Task: estimate the HSE06 result for NbRb₂Br₄Cl₂ in I4/mmm, #139.
Answer: largest magnitude of the magnetisation integrated over one Nb-centred atomic sphere 0.62 μ_B

Q: What does HSE06 give for IrMoO₆ (iridium molybdenum oxide) in P2₁/c, #14?
A: The largest magnitude of the magnetisation integrated over one Ir-centred atomic sphere is 0.94 μ_B and the largest magnitude of the magnetisation integrated over one O-centred atomic sphere is 0.18 μ_B.

Task: estimate the HSE06 result for NaCu₂HfCl₈ (sodium copper hafnium chloride) in P1̄, #2.
Answer: largest magnitude of the magnetisation integrated over one Cu-centred atomic sphere 0.36 μ_B

Task: estimate the HSE06 result for Mg₂Ni₉O₁₃ (magnesium nickel oxide) in C2/m, #12.
Answer: largest magnitude of the magnetisation integrated over one Ni-centred atomic sphere 1.68 μ_B and largest magnitude of the magnetisation integrated over one O-centred atomic sphere 0.11 μ_B

Task: estimate the HSE06 result for MnNaGe₂Cl₈ in P1̄, #2.
Answer: largest magnitude of the magnetisation integrated over one Mn-centred atomic sphere 3.85 μ_B

Q: What does HSE06 give for Rb2KMn3Br9 in R-3m?
A: The largest magnitude of the magnetisation integrated over one Mn-centred atomic sphere is 4.53 μ_B.

Task: estimate the HSE06 result for LaRh₄O₈ (lanthanum rhodium oxide) in C2/m, #12.
Answer: largest magnitude of the magnetisation integrated over one Rh-centred atomic sphere 0.22 μ_B and largest magnitude of the magnetisation integrated over one O-centred atomic sphere 0.14 μ_B

Q: What does HSE06 give for Y₂ZnCrO₆ (yttrium zinc chromium oxide) in P1̄, #2?
A: The largest magnitude of the magnetisation integrated over one Cr-centred atomic sphere is 1.68 μ_B.

Task: estimate the HSE06 result for GdMo16O44 in P1.
Answer: largest magnitude of the magnetisation integrated over one Gd-centred atomic sphere 6.89 μ_B, largest magnitude of the magnetisation integrated over one Mo-centred atomic sphere 1.25 μ_B and largest magnitude of the magnetisation integrated over one O-centred atomic sphere 0.14 μ_B

Task: estimate the HSE06 result for AgV₂O₆ (silver vanadium oxide) in P1̄, #2.
Answer: largest magnitude of the magnetisation integrated over one Ag-centred atomic sphere 0.49 μ_B

Task: estimate the HSE06 result for LiCoCO₇P in P2₁, #4.
Answer: largest magnitude of the magnetisation integrated over one Co-centred atomic sphere 1.12 μ_B

Q: What does HSE06 give for Ir3S8 in R-3?
A: The largest magnitude of the magnetisation integrated over one S-centred atomic sphere is 0.27 μ_B.

Q: What does HSE06 give for Rb₂CaVF₆ (rubidium calcium vanadium fluoride) in Fm3̄m, #225?
A: The largest magnitude of the magnetisation integrated over one V-centred atomic sphere is 2.28 μ_B.

Task: estimate the HSE06 result for NiPdIrO₆ (nickel palladium iridium oxide) in P3̄1c, #163.
Answer: largest magnitude of the magnetisation integrated over one Ni-centred atomic sphere 1.67 μ_B, largest magnitude of the magnetisation integrated over one Ir-centred atomic sphere 1.11 μ_B and largest magnitude of the magnetisation integrated over one O-centred atomic sphere 0.18 μ_B

Q: What does HSE06 give for K₂SrHgF₈ (potassium strontium mercury fluoride) in P2/m, #10?
A: The largest magnitude of the magnetisation integrated over one Hg-centred atomic sphere is 0.54 μ_B and the largest magnitude of the magnetisation integrated over one F-centred atomic sphere is 0.25 μ_B.

Task: estimate the HSE06 result for SrV4O10 in P-1.
Answer: largest magnitude of the magnetisation integrated over one V-centred atomic sphere 0.69 μ_B

Q: What does HSE06 give for FeV₃O₈ (iron vanadium oxide) in Cm, #8?
A: The largest magnitude of the magnetisation integrated over one Fe-centred atomic sphere is 3.94 μ_B, the largest magnitude of the magnetisation integrated over one V-centred atomic sphere is 0.72 μ_B and the largest magnitude of the magnetisation integrated over one O-centred atomic sphere is 0.14 μ_B.

Task: estimate the HSE06 result for CsTl₂WBr₈ (cesium thallium tungsten bromide) in P2/m, #10.
Answer: largest magnitude of the magnetisation integrated over one W-centred atomic sphere 0.85 μ_B

Task: estimate the HSE06 result for SrWF₅ (strontium tungsten fluoride) in C2/c, #15.
Answer: largest magnitude of the magnetisation integrated over one W-centred atomic sphere 1.45 μ_B

Task: estimate the HSE06 result for Cs2PdF5 in P4/mmm.
Answer: largest magnitude of the magnetisation integrated over one Pd-centred atomic sphere 0.56 μ_B

Task: estimate the HSE06 result for Cs₂RbP₂ (cesium rubidium phosphide) in C2/c, #15.
Answer: largest magnitude of the magnetisation integrated over one P-centred atomic sphere 0.14 μ_B

Task: estimate the HSE06 result for Pa₂O₂Cl₅ in Cmmm, #65.
Answer: largest magnitude of the magnetisation integrated over one Pa-centred atomic sphere 0.72 μ_B

Q: What does HSE06 give for TaMo₂Te₆ (tantalum molybdenum telluride) in C2/m, #12?
A: The largest magnitude of the magnetisation integrated over one Mo-centred atomic sphere is 0.53 μ_B.

Q: What does HSE06 give for MnGe₂Cl₆ in C2/m, #12?
A: The largest magnitude of the magnetisation integrated over one Mn-centred atomic sphere is 4.44 μ_B.